## CoCuAl2 (#225), neutral aluminum-on-copper antisite, 32-atom host supercell
r2SCAN results
D(E) averaged from about 0.4 eV below to about 0.4 eV above E_F: 0.476 states/eV per atom

## Al2AsSb (#8), germanium incorporated on the antimony sublattice (site 2 of 3), sublattice concentration 1/8
PBEsol results
D(E) averaged from about 0.4 eV below to about 0.4 eV above E_F: 0.323 states/eV per atom

## ZrNbMoN3 (#164), tin incorporated on the molybdenum sublattice, sublattice concentration 1/8
PBEsol results
D(E) averaged from about 0.4 eV below to about 0.4 eV above E_F: 0.388 states/eV per atom

## Hf2NbSiC4 (#26), neutral missing silicon atom, 32-atom host supercell
LDA results
D(E) averaged from about 0.4 eV below to about 0.4 eV above E_F: 0.231 states/eV per atom

## W3P (C2), S substituting for P, 1 in 8
r2SCAN results
D(E) averaged from about 0.4 eV below to about 0.4 eV above E_F: 0.575 states/eV per atom

## MgRu2Ge2 (#127), gold incorporated on the ruthenium sublattice, sublattice concentration 1/12
HSE06 results
D(E) averaged from about 0.4 eV below to about 0.4 eV above E_F: 0.255 states/eV per atom

## Ti6PdAu (#200)
HSE06 results
D(E) averaged from about 0.4 eV below to about 0.4 eV above E_F: 0.798 states/eV per atom

## TiZnIn2 (P4/mmm)
HSE06 results
D(E) averaged from about 0.4 eV below to about 0.4 eV above E_F: 0.284 states/eV per atom

## HfNbSn2S8, neutral S vacancy (site 5 of 8) in a sheet, 36-atom cell
PBEsol results
D(E) averaged from about 0.4 eV below to about 0.4 eV above E_F: 0.253 states/eV per atom

## Zr5Ti3N8 (#123), phosphorus incorporated on the nitrogen sublattice (site 2 of 5), 12.5% P substitution
PBEsol results
D(E) averaged from about 0.4 eV below to about 0.4 eV above E_F: 0.422 states/eV per atom

## Mg7Sc7PSe13 (#146)
mBEEF results
D(E) averaged from about 0.4 eV below to about 0.4 eV above E_F: 0.500 states/eV per atom

## Au5Ag4 (#139), copper incorporated on the gold sublattice (next to 4 Ag and 8 Au), sublattice concentration 1/15
r2SCAN results
D(E) averaged from about 0.4 eV below to about 0.4 eV above E_F: 0.271 states/eV per atom